tetragonal AuInHf2O6 [P4/mmm]; SevenNet-l3i5 (machine-learned potential); minimum optical phonon frequency ω_min at the Γ point (imaginary modes negative): -190.8 cm⁻¹
monoclinic Mg2Ni9O13 [C2/m]; PBE+U; volume: 9.5 Å³ per atom
cubic TaNbW2 [F-43m], under 3 GPa; WC; electronic density of states near the Fermi level (within about 0.2 eV): 0.635 states/eV per atom; average electron speed at the Fermi level: 7.387 10⁵ m/s
rock-salt scandium bismuthide [Fm-3m], [111] axis strained uniaxially by -0.5%; GGA-PBEsol (remark: without LO-TO splitting); highest optical phonon frequency at Γ: 198 cm⁻¹
monoclinic NbSiO4 [P2]; r²SCAN; volume: 17.3 Å³ per atom
trigonal ZrSnS3Se [P3m1]; PBE+D3(BJ); calculated smallest direct gap: 1.282 eV
monoclinic YScN2 [Cm]; LDA (remark: doubtful: it includes the strain energy of another functional's geometry); formation energy from the elements: -2.22 eV per atom
orthorhombic RuOs [Cmmm]; WC; electronic density of states near the Fermi level (within about 0.2 eV): 1.458 states/eV per atom; average electron speed at the Fermi level: 4.671 10⁵ m/s; spin polarization around the Fermi energy: 11.21 %; maximum spin magnetic moment on a single atom: 0.562 μ_B